Computed values

In6NP3As2 (Cm) by TASK → calculated energy gap between occupied and unoccupied states 0.000 eV
KAuCl₄ (P2₁/c), substitutional Co on the Au site (CoAu) (site 1 of 2), site fraction 1/4 by HSE06 → calculated energy gap between occupied and unoccupied states 2.350 eV, net μ_spin per cell 2 μB, largest local spin magnetic moment μ_spin 2.076 μB
ordered Cd₀.₅Zn₀.₅Se (I4̄2d), substitutional Sb on the Se site (SbSe), site fraction 1/16 by HSE06 → calculated energy gap between occupied and unoccupied states 0.000 eV, largest local spin magnetic moment μ_spin 0.280 μB
CuMoO4-III (P-1), Zn substituting for Cu, 1 in 4 by GAM (remark: not the ground state) → calculated energy gap between occupied and unoccupied states 0.088 eV